DFT results

## (-111) surface of monoclinic HfO2, hydroxylated with 2.3 terminal and 2.3 bridging OH groups per nm², after exchange of OH for F at 3.1 per nm², recoil ejection of HfF from the surface, HfF kicked collectively along the outward normal, 5 Hf–O + 1 Hf–F bonds to the surface, Hf depth 1.85 Å below the top atom, cell area 1.31 nm², 0 K
r²SCAN molecular dynamics results
remark: not checked against measurements; may be off, as the trajectory didn't conserve energy well
outward kinetic energy left to the HfF2O once it has escaped (estimated after a recoil of 22.6 eV): 1.35 eV